Calculated properties

Within a mean-field microkinetic model on optB88-vdW//rev-vdW-DF2 (worse than guessing on published processes), thermal ALD of Rh on Rh(100) from Rh(MeCp)(chd), then O3, then H2 (doses: 10 Pa for 2 s then 100 Pa for 10 s then 100 Pa for 10 s, with 5 s purges, chd: 1,3-cyclohexadiene) (remark: this model missed its lab check; the model has no sink for the precursor's carbon, so any that stays limits growth; no sign that the precursor is stable; saturation is unsure, as dense layers rebuild the surface; the window has gaps) is found to have a highest temperature of the ALD window (scanned from 50 to 400 °C) of 400 °C. Within a mean-field microkinetic model on optB88-vdW//rev-vdW-DF2 (worse than guessing on published processes), Ru thermal ALD process RuH₂(PF₃)₄/O₂/NH₃ on Ru(0001) (doses: 10 Pa for 2 s then 100 Pa for 10 s then 100 Pa for 10 s, with 5 s purges) (remark: this model missed its lab check; near this end, growth that counts as self-limited may still rise with the dose; near this end, a gap in growth may be false, as a full layer can jam in the model) is found to have a highest temperature of the ALD window (scanned from 50 to 400 °C) of 200 °C. Within a mean-field microkinetic model on r2SCAN+rVV10//rev-vdW-DF2 (worse than guessing on published processes), thermal ALD of Ni2Si on Ni-terminated δ-Ni2Si(100) (axes b < a < c) from NiCp(NO), then SiCl4, then H2 (doses: 10 Pa for 2 s then 100 Pa for 10 s then 100 Pa for 10 s, with 5 s purges) (remark: this model missed its lab check; the precursor already loosens a ligand as it lands; the model has no sink for the precursor's carbon, so any that stays limits growth; no sign that the precursor is stable) is found to have a highest temperature of the ALD window (scanned from 50 to 400 °C) of 200 °C. Within a mean-field microkinetic model on rev-vdW-DF2 (worse than guessing on published processes), thermal PtSi ALD on PtSi(011) (Si termination, b < a < c) with Pt(CH₂CHCH₂)₂ precursor followed by SiH₃Cl co-reactant (doses: 10 Pa for 2 s then 100 Pa for 10 s, with 5 s purges) (remark: this model missed its lab check; growth from the precursor alone may be false; the model has no sink for the precursor's carbon, so any that stays limits growth; no sign that the precursor is stable; some by-products' volatility is assumed; saturation is unsure, as dense layers rebuild the surface; rests on which adsorbates are assumed to crowd each other; the precursor may go on decomposing, so the real window may end far lower; near this end, a gap in growth may be false, as a full layer can jam in the model) is found to have a highest temperature of the ALD window (scanned from 50 to 400 °C) of 250 °C.